SOGGA run on lanthanum hafnium germanide (LaHfGe₃) (space group P6₃/mmc) finished: DOS near EF (about ±0.2 eV) = 0.238 states/eV per atom